Crystal; Space group; Functional; TN [K]; Mean-field critical temperature [K]; Curie–Weiss θ [K]; Spin-wave bandwidth [meV]; Spin-wave velocity vsw (maximum) [km s⁻¹]; Lowest spin-wave speed c_min [km s⁻¹]
KTlFe2Br8; P-1; r2SCAN+U+rVV10; 29; 39; -26; 4.7; 2.5; 1.6